Calculated properties

(0001) surface of β-Si<sub>3</sub>N<sub>4</sub> bearing 6.0 OH and 6.0 NH per square nanometer, band of the antisymmetric Hf-Cl stretch of Cl bonded to Hf (2 modes per cell) at the reacting site after the step O-H* + HfCl4 → O-HfCl3* + HCl, A<sub>cell</sub> = 1.5 nm²; rev-vdW-DF2 (remark: not checked against measurements; the product may have lower forms; less sure, as it couples to atoms that were held); infrared intensity I<sub>⊥</sub> (per cell, field perpendicular to the surface plane) 10 km/mol
ScAl (space group Pm-3m, #221), vacancy-mediated migration of Fe, substituting for Sc, as a complex with a vacant Sc site; optB86b-vdW on r2SCAN geometries (remark: the same calculation in r2SCAN missed its lab check; may not be converged with the cell's size); activation energy of diffusion at a fixed vacancy concentration 1.24 eV
TaP (space group I4<sub>1</sub>md, #109), free-standing (001) slab, 2.85 nm thick,, thickness: 20 atomic layers, termination: asymmetric (Ta on top), temperature: 300 K, transport axis: in-plane <100> with the higher conductance; PBEsol on rescaled r2SCAN geometries (remark: not checked against measurements; functionals differ widely on its moments); ballistic conductance per unit width at E − E<sub>F</sub> = -0.2 eV 15.5 G₀/nm; ballistic conductance per unit width at E − E<sub>F</sub> = -0.1 eV 15.2 G₀/nm; ballistic conductance per unit width at E − E<sub>F</sub> = +0.1 eV 9.79 G₀/nm; ballistic conductance per unit width at E − E<sub>F</sub> = +0.2 eV 8.11 G₀/nm
the reaction NH3* → NH2* + H* on Mo(110) precovered with 6.2 I per nm², 1.12 nm² cell; harmonic transition-state theory on r2SCAN+rVV10//rev-vdW-DF2 (remark: the same calculation in rev-vdW-DF2 missed its lab check on clean surfaces' barriers); log10 k<sub>fwd</sub> (s⁻¹) at 200 °C 3.1; log10 k<sub>fwd</sub> (s⁻¹) at 300 °C 4.7; log10 k<sub>fwd</sub> (s⁻¹) at 400 °C 5.9; common logarithm of the rate constant of the back reaction in s⁻¹ per site, at 300 °C and unit coverages -0.9